SrFe2P2 in I4/mmm
functional: PET-OMAD-S (machine-learned potential)
Hill shear modulus: 57.56 GPa
Hill Young's modulus EH: 142.3 GPa
elastic stiffness coefficient c11: 216.3 GPa
elastic stiffness coefficient c12: 62.45 GPa
elastic stiffness coefficient c13: 61.91 GPa
elastic stiffness coefficient c33: 86.73 GPa

Ta2AuZn in P4/mmm, No. 123
functional: DFT-PBEsol
elastic stiffness coefficient c13: 159.2 GPa
elastic stiffness coefficient c33: 268.4 GPa
elastic stiffness coefficient c44: 130.1 GPa
directionally averaged bare plasma frequency: 5.806 eV
free-carrier plasma energy in the ab plane: 6.513 eV
free-carrier plasma energy in the c direction: 4.037 eV